LDA run on RuNi2Cu intermetallic (space group P-6m2), +1% isotropic strain within the (11-20) plane finished: DOS within ~0.2 eV of EF = 1.092 states/eV per atom, average vF = 3.159 10⁵ m/s
PBEsol run on YRhPtPd intermetallic (space group Pmmm), lattice fixed to that of ScRhPtPd finished: DOS within ~0.2 eV of EF = 0.934 states/eV per atom, average vF = 3.813 10⁵ m/s, direction-averaged Drude plasma frequency = 5.487 eV, ρ × λ (directional average) = 7.542 10⁻¹⁶ Ω m²
optB88-vdW run on ordered ScP0.25As0.75 (space group Cmmm), [010] axis strained uniaxially by +3% finished: DOS within ~0.2 eV of EF = 0.126 states/eV per atom
PBEsol run on TiNbMoGe (space group P4mm) finished: DOS within ~0.2 eV of EF = 0.718 states/eV per atom, average vF = 3.479 10⁵ m/s, G_Hill = 85.21 GPa, aggregate Young's modulus Y (VRH) = 222.0 GPa, C11 = 275.7 GPa, C12 = 153.1 GPa
PBEsol run on Ti3Cu4Sn2 intermetallic (space group P-62m) finished: DOS within ~0.2 eV of EF = 0.572 states/eV per atom, G_Hill = 60.43 GPa, aggregate Young's modulus Y (VRH) = 157.3 GPa, C11 = 204.8 GPa, C12 = 95.16 GPa, C13 = 100.0 GPa
TPSS run on HfZrMoPd intermetallic (space group P4mm) finished: DOS within ~0.2 eV of EF = 0.665 states/eV per atom, average vF = 3.858 10⁵ m/s
r2SCAN run on AgNiGaAl intermetallic (space group P4mm) finished: DOS within ~0.2 eV of EF = 0.239 states/eV per atom, average vF = 9.421 10⁵ m/s, direction-averaged Drude plasma frequency = 7.142 eV, Drude plasma frequency for light polarized in the basal plane = 7.056 eV, free-carrier plasma energy in the c direction = 7.310 eV, ρ × λ (directional average) = 10.51 10⁻¹⁶ Ω m²
r2SCAN run on BaMg2Cu intermetallic (space group R3m) finished: DOS within ~0.2 eV of EF = 0.653 states/eV per atom, average vF = 4.932 10⁵ m/s, direction-averaged Drude plasma frequency = 4.423 eV, Drude plasma frequency for light polarized in the basal plane = 4.959 eV, free-carrier plasma energy in the c direction = 3.083 eV, ρ × λ (directional average) = 15.53 10⁻¹⁶ Ω m²
PBEsol+SOC run on CoCu2 (space group C2/m), on the lattice of IrCu2 finished: DOS within ~0.2 eV of EF = 1.040 states/eV per atom, highest spin magnetic moment among all atomic sites = 1.667 μ_B, maximum magnitude of the site-projected orbital moment = 0.122 μ_B
r²SCAN+SOC run on TaPd2 intermetallic (space group Immm), [001] axis strained uniaxially by -2.25% finished: DOS within ~0.2 eV of EF = 0.564 states/eV per atom, average vF = 5.319 10⁵ m/s, total energy per atom referenced to zero strain = 6.378 meV per atom, uniaxial stress (+ tensile, − compressive) = -6.088 GPa
HSE03 run on ZrPtNi4 intermetallic (space group F-43m), pressurized to 7.5 GPa finished: DOS within ~0.2 eV of EF = 0.612 states/eV per atom
HSE12s run on TiMo2Ru intermetallic (space group Immm) finished: DOS within ~0.2 eV of EF = 0.488 states/eV per atom, average vF = 6.832 10⁵ m/s
LDA run on NiCo2GeSi2 (space group P4mm) finished: DOS within ~0.2 eV of EF = 0.654 states/eV per atom, highest spin magnetic moment among all atomic sites = 0.000 μ_B, spin polarization near the Fermi level = -14.11 %
PBEsol run on SrMgMnPt2 intermetallic (space group I-4m2) (remark: not the ground state) finished: DOS within ~0.2 eV of EF = 0.384 states/eV per atom, spin polarization near the Fermi level = -30.69 %, G_Hill = 33.38 GPa, aggregate Young's modulus Y (VRH) = 88.77 GPa, C11 = 113.3 GPa, C12 = 59.48 GPa
r2SCAN run on Sc2SiTe (space group R-3m), biaxially strained by +2% in the (10-10) plane, cell otherwise fixed finished: DOS within ~0.2 eV of EF = 0.151 states/eV per atom, average vF = 5.279 10⁵ m/s, total energy per atom referenced to zero strain = 9.381 meV per atom, average in-plane stress (tensile positive) = 3.133 GPa
r²SCAN+D3(BJ) run on copper lead chloride (Cu2PbCl6) (space group R3) finished: DOS within ~0.2 eV of EF = 0.520 states/eV per atom
r2SCAN run on titanium aluminum nitride (Ti6Al2N) (space group P-3m1) finished: DOS within ~0.2 eV of EF = 0.952 states/eV per atom
rVV10 run on SnPtS2Te2 (space group P2/m), [100] axis strained uniaxially by -1.2% (remark: doubtful: it relaxed to a cell whose proportions differ from the given one's by over 8%) finished: DOS within ~0.2 eV of EF = 0.255 states/eV per atom, total energy per atom referenced to zero strain = 0.263 meV per atom, uniaxial stress (+ tensile, − compressive) = -0.267 GPa
r2SCAN run on vanadium palladium silicide (VPdSi2) (space group P4/mmm) finished: DOS within ~0.2 eV of EF = 0.590 states/eV per atom, average vF = 4.487 10⁵ m/s, direction-averaged Drude plasma frequency = 5.889 eV, Drude plasma frequency for light polarized in the basal plane = 6.355 eV, free-carrier plasma energy in the c direction = 4.824 eV, ρ × λ (directional average) = 8.286 10⁻¹⁶ Ω m²
PBEsol run on Sc4NS3 (space group Cmmm) finished: DOS within ~0.2 eV of EF = 0.359 states/eV per atom, G_Hill = 82.31 GPa, aggregate Young's modulus Y (VRH) = 201.8 GPa, Poisson's ratio from the Hill-averaged bulk and shear moduli = 0.226, isotropic aggregate VP = 7.762 km s⁻¹, transverse acoustic velocity vT in polycrystalline form = 4.618 km s⁻¹
vdW-DF3-opt2 run on Ti4NiAg intermetallic (space group P4/mmm) finished: DOS within ~0.2 eV of EF = 0.700 states/eV per atom
LDA run on In2AlP2As (space group P-3m1) finished: DOS within ~0.2 eV of EF = 0.461 states/eV per atom
optPBE-vdW run on PtPdSn intermetallic (space group C2/m) finished: DOS within ~0.2 eV of EF = 0.490 states/eV per atom
r2SCAN run on cobalt boride (CoB) (space group P-6m2), lattice fixed to that of RuB finished: DOS within ~0.2 eV of EF = 0.491 states/eV per atom, average vF = 4.618 10⁵ m/s, spin polarization near the Fermi level = -18.87 %, highest spin magnetic moment among all atomic sites = 1.198 μ_B